DFT results

Ag_6 on bare Si(100)-p(2×2) featuring buckled surface dimers, no passivation, most stable 3D or vertical isomer
functional: r²SCAN+rVV10
shortest Ag-Ag distance in the cluster: 2.69 Å
shortest bond length to surface Si: 2.51 Å
qB(cluster): -0.06 e
total Hirshfeld spin moment of the cluster: 0.0 Bohr magnetons
cluster–substrate binding energy excluding the relaxation of the detached cluster (positive = bound): 9.11 eV

a 3-atom Ag cluster on bare TiN(111), ending in Ti, lowest flat-lying form
functional: PBEsol
remark: the slab's magnetism may be an artefact
shortest Ag-Ag distance in the cluster: 2.91 Å
shortest bond length to surface Ti: 2.74 Å
qB(cluster): -1.73 e
total Hirshfeld spin moment of the cluster: 0.0 Bohr magnetons
cluster–substrate binding energy excluding the relaxation of the detached cluster (positive = bound): 7.45 eV

supported Ag_3 cluster on Ru(0001) with a quarter-monolayer (2×2) adlayer of hcp-site O, most favorable lying-down configuration
functional: r²SCAN+rVV10
remark: the slab's magnetism may be an artefact
shortest Ag-Ag distance in the cluster: 2.77 Å
shortest bond length to surface Ru: 2.77 Å
qB(cluster): 0.33 e
total Hirshfeld spin moment of the cluster: 0.0 Bohr magnetons
cluster–substrate binding energy excluding the relaxation of the detached cluster (positive = bound): 5.59 eV